Sn3GeO8 in Pmmm | rigid-ion Morse (force field) | volume per atom: 11.3 Å³ per atom